Computed values

MnCo3Ga2 (010) in Cmmm, 17.8 Å thick layer
functional: r2SCAN
remark: doubtful
surface formation energy: 1.39 J/m^2